First-principles data

metallic rhodium in Fm-3m, cubic, P–vacancy complex, nearest neighbors of P: 12 Rh by DFT-r2SCAN -> minimum P-Rh distance 2.67 Å, d(P–V_Rh) with the vacancy at the nearest ideal Rh site 0.00 Å